First-principles data

InGaZnO4 in P2/m, Ga-O pair (Ga_Zn–O_i), Ga and Zn ordered in rows, charge 0, spin 1/2, about C1 symmetry, nucleus: O with 2 Ga at 1.81 to 1.88 Å, part of the defect and with the most spin by HSE06 (remark: this charge is never the stable one) -> principal ¹⁷O hyperfine value (smallest in size) 34.1 MHz, principal ¹⁷O hyperfine value (middle in size) 35.5 MHz, principal ¹⁷O hyperfine value (largest in size) -239 MHz, core-polarization part of the isotropic ¹⁷O hyperfine coupling 78.1 MHz
monoclinic HfO2, Cr-on-Hf substitution, charge +2, spin 1, about C1 symmetry, nucleus: O with 3 Hf at 2.05 to 2.14 Å, 5.23 Å from the atom with the most spin by HSE06 (remark: a lower, rearranged state exists) -> principal ¹⁷O hyperfine value (smallest in size) 0.56 MHz, principal ¹⁷O hyperfine value (middle in size) 0.76 MHz, principal ¹⁷O hyperfine value (largest in size) -22.4 MHz, core-polarization part of the isotropic ¹⁷O hyperfine coupling 6.43 MHz
Si2N2O in Cmc21, N on O's site next to a vacancy of O, charge 0, spin 1/2, about Cs symmetry, nucleus: O with 2 Si at 1.63 Å, 5.17 Å from the atom with the most spin, mean of 2 alike by HSE06 -> principal ¹⁷O hyperfine value (smallest in size) -1.97 MHz, principal ¹⁷O hyperfine value (middle in size) -2.02 MHz, principal ¹⁷O hyperfine value (largest in size) -3.22 MHz, core-polarization part of the isotropic ¹⁷O hyperfine coupling 0.24 MHz
alpha-quartz SiO2 in P3_221, Fe-on-Si substitution, charge -1, spin 5/2, about C2 symmetry, nucleus: O with 2 Si at 1.60 to 1.62 Å, 4.34 Å from the atom with the most spin, mean of 2 alike by HSE06 -> principal ¹⁷O hyperfine value (smallest in size) -0.66 MHz, principal ¹⁷O hyperfine value (middle in size) -0.70 MHz, principal ¹⁷O hyperfine value (largest in size) -1.27 MHz, core-polarization part of the isotropic ¹⁷O hyperfine coupling 0.06 MHz
sapphire (Al2O3), N-N pair (N_O–N_O), charge +1, spin 1/2, about C1 symmetry, nucleus: O with 4 Al at 1.83 to 2.03 Å, 2.87 Å from the atom with the most spin by HSE06 -> principal ¹⁷O hyperfine value (smallest in size) -3.26 MHz, principal ¹⁷O hyperfine value (middle in size) -3.33 MHz, principal ¹⁷O hyperfine value (largest in size) -12.2 MHz, core-polarization part of the isotropic ¹⁷O hyperfine coupling 2.14 MHz
wurtzite ZnO, Au-on-Zn substitution, charge +2, spin 1/2, about Cs symmetry, nucleus: O with 3 Zn at 2.01 to 2.03 Å and 1 Au at 2.31 Å, with the most spin by HSE06 -> principal ¹⁷O hyperfine value (smallest in size) 27.4 MHz, principal ¹⁷O hyperfine value (middle in size) 27.5 MHz, principal ¹⁷O hyperfine value (largest in size) -243 MHz, core-polarization part of the isotropic ¹⁷O hyperfine coupling 78.3 MHz
baddeleyite (ZrO2), interstitial C, charge +3, spin 1/2, about C1 symmetry, nucleus: O with 4 Zr at 2.10 to 2.32 Å, 2.48 Å from the atom with the most spin by HSE06 (remark: this charge is never the stable one) -> principal ¹⁷O hyperfine value (smallest in size) -13.2 MHz, principal ¹⁷O hyperfine value (middle in size) -13.2 MHz, principal ¹⁷O hyperfine value (largest in size) -30.6 MHz, core-polarization part of the isotropic ¹⁷O hyperfine coupling 4.22 MHz
4H-SiC in P63mc, O on C's site next to O on C's site, 4H polytype, charge -1, spin 1/2, on the hexagonal site of C and the hexagonal site of C, about C1 symmetry, nucleus: O with 3 Si at 1.74 to 1.93 Å, part of the defect, 3.97 Å from the atom with the most spin by HSE06 -> principal ¹⁷O hyperfine value (smallest in size) -13.5 MHz, principal ¹⁷O hyperfine value (middle in size) -13.6 MHz, principal ¹⁷O hyperfine value (largest in size) -15.0 MHz, core-polarization part of the isotropic ¹⁷O hyperfine coupling 0.04 MHz